Computed values

| crystal | space group | case | method | result |
|---|---|---|---|---|
| HfBiTe | - | atomically thin sheet | N12-SX | electronic density of states near the Fermi level (within about 0.2 eV) 0.359 states/eV per atom |
| SrCuGaN | P4/nmm | - | TPSS | electronic density of states near the Fermi level (within about 0.4 eV) 0.316 states/eV per atom |